Computed values

| compound | symmetry | system | method | remark | result |
|---|---|---|---|---|---|
| rhombohedral Mo3Co3Al2 | R32, no. 155 | at 8 GPa | PBEsol | - | density of states within about 0.2 eV of the Fermi level 0.830 states/eV per atom |
| monoclinic strontium superoxide (SrO4) | P2/m, no. 10 | - | r2SCAN | - | lattice constant a 3.444 Å; lattice constant b 3.493 Å; density 3.384 g/cm³; β of the conventional cell 96.61 ° |
| rhombohedral MoPd4 | R-3m, no. 166 | - | PBEsol+DMFT | - | calculated band gap 0.00 eV |
| rhombohedral YInSe2 | R-3m, no. 166 | - | r2SCAN | - | hole mass (harmonic mean over directions) 0.232 m_e; shear modulus (Hill average) 23.83 GPa; Young's modulus (Hill average) 59.86 GPa; elastic constant C11 75.76 GPa; elastic constant C12 20.77 GPa |
| monoclinic PdAu4Sn | C2/m, no. 12 | - | HSE06 | - | calculated band gap 0.00 eV |
| monoclinic Zn2CdHgS3Se | Pm, no. 6 | -2.4% biaxial strain in the (001) plane | PBEsol | - | volume 22.2 Å³ per atom |
| monoclinic RbKTl2Br2Cl2 | P2/m, no. 10 | - | HSE06 | - | energy of formation -1.50 eV per atom |
| RbBeBr2Cl | Cmc21 | - | r2SCAN-L | - | energy of mixing from RbBeCl3 and RbBeBr3 in the Cmc21 structure -1.232 meV/atom |
| trigonal Ru2Ni | P-3m1, no. 164 | +2.4% biaxial strain in the (0001) plane | HISS | - | calculated band gap 0.00 eV |
| Sc2InSe | R3m | - | MACE-MPA-0 (machine-learned potential) | - | elastic constant C44 43.16 GPa; Poisson's ratio (Hill average) 0.284; longitudinal speed of sound in a polycrystal 4.427 km/s; transverse speed of sound in a polycrystal 2.431 km/s; elastic Debye temperature 284.3 K |
| hexagonal ZrVP | P-62m, no. 189 | on the lattice of ZrMoP | AM05 | - | density of states within about 0.2 eV of the Fermi level 1.034 states/eV per atom; spin polarisation near the Fermi level -27.74 %; largest spin moment on one atom 0.649 μB |
| hexagonal Hf2VC | P6_3/mmc, no. 194 | - | PET-OMat-S (machine-learned potential) | without LO-TO splitting | top optical phonon 594 cm⁻¹ |
| orthorhombic HgCu2SiS2Se2 | Fmm2, no. 42 | - | r2SCAN | - | shear modulus (Hill average) 27.05 GPa; Young's modulus (Hill average) 72.01 GPa; Poisson's ratio (Hill average) 0.331; longitudinal speed of sound in a polycrystal 4.317 km/s; transverse speed of sound in a polycrystal 2.169 km/s |
| Ti3VRh2Pt2 | Fmmm | - | PBEsol | not the ground state; doubtful | energy of formation -0.74 eV per atom |
| tetragonal NiCo2Pt | P4/mmm, no. 123 | - | HISS | - | calculated band gap 0.00 eV |
| rhombohedral KNbO2 | R3m, no. 160 | - | HSE06 | - | calculated band gap 2.03 eV |
| tetragonal TiPt5P | P4/mmm, no. 123 | - | OFR2 | - | volume 15.1 Å³ per atom |
| hexagonal boron monophosphide (BP) | P-6m2, no. 187 | - | PET-OMat-S (machine-learned potential) | - | energy relative to the zinc blende structure 1319 meV/atom |
| NaNbS3 | R-3 | - | SevenNet-0+D3(BJ) (machine-learned potential) | - | shear modulus (Hill average) 9.51 GPa; Young's modulus (Hill average) 26.26 GPa; elastic constant C11 59.90 GPa; elastic constant C12 32.21 GPa; elastic constant C13 26.28 GPa; elastic constant C33 44.58 GPa |
| Ba4Zr3PbO12 | Im-3m | - | HSE06 | doubtful: two programs disagree under PBEsol | lowest optical phonon at the zone centre (negative if imaginary) 49.44 cm⁻¹ |
| orthorhombic Cd2AlPO2 | Cmc2_1, no. 36 | - | r2SCAN | - | mean electron mass 0.17 electron masses |
| Al4P3As | P-4m2 | -1% biaxial strain in the (001) plane | rSCAN | - | volume 20.8 Å³ per atom |
| monoclinic SrCa3Ge2O8 | Pm, no. 6 | on the lattice of SrCa3Sn2O8 | MACE-MPA-0 (machine-learned potential) | - | lowest optical phonon at the zone centre (negative if imaginary) -190.9 cm⁻¹ |
| Zn3STe2 | P-3m1 | - | PET-OMAD-S (machine-learned potential) | - | energy of formation -0.25 eV per atom |